| crystal | system | functional | largest ∠N–Nb–O [degrees] |
|---|---|---|---|
| gaseous NbO(NH2)3⁻ | doublet, anion of: triamidooxoniobium | ωB97X-D3(BJ) | 114 |